- orthorhombic Sr2BiTaO6 in #25: rev-vdW-DF2 (remark: doubtful) harmonic mean of the directional hole effective masses 1.161 m0
- TlZnCoF6 in P-31c: r²SCAN magnetic moment 0.00 μ_B/atom
- orthorhombic VW2NbS8 in #25: optB88-vdW density of states N(E) averaged over approximately EF ± 0.4 eV 0.377 states/eV per atom, spin polarisation of the electronic states near the Fermi level -4.61 %, largest on-site spin moment 0.333 μ_B
- trigonal Ti4S2Se3Te3 in #156: MACE-MPA-0 (machine-learned potential) (remark: doubtful: it includes the strain energy of another functional's geometry) ΔEf -0.90 eV atom⁻¹
- SnSiC2 in P63mc: GGA-PBEsol calculated Eg 1.55 eV
- N-phase NaNbO3, +1.5% uniaxial strain parallel to [0001]: GGA-PBE average electron effective mass 1.01 m0
- orthorhombic Hf2ZrTiO8 in #65: GGA-PBEsol lowest zone-centre optic mode frequency (negative when imaginary) 80.85 cm-1, ⟨ε∞⟩ 5.521, directionally averaged long-wavelength refractive index 2.350
- monoclinic ordered Mg0.5Zn0.5O in #6, -0.75% isotropic strain within the (001) plane: MACE-MPA-0+D3(BJ) (machine-learned potential) average volume per atom 11.9 Å³/atom
- monoclinic AgAuSn6Bi2 in #5: GGA-PBE density of states N(E) averaged over approximately EF ± 0.2 eV 0.460 states/eV per atom
- trigonal TiTa2AlCo8 in #156: EAM (force field) average volume per atom 13.1 Å³/atom
- tetragonal CsScBr2Cl in #123, +1.5% isotropic strain within the (110) plane: GGA-PBEsol a 5.368 angstrom, c-axis lattice parameter 5.127 angstrom, density 4.195 g/cc, mean distance to the closest neighbouring atom 2.841 angstrom, minimum first-shell coordination distance d_min of Sc 2.563 angstrom, first-shell Sc bond distance (max.) 2.684 angstrom
- tetragonal ordered InSb0.6As0.4 in #119: PET-OMat-S (machine-learned potential) C44 27.16 GPa, ν_VRH 0.290, HV (empirical estimate) 3.077 GPa, isotropic aggregate VP 3.581 km s⁻¹, transverse acoustic velocity vT in polycrystalline form 1.948 km s⁻¹, Debye temperature from elastic wave velocities 200.3 K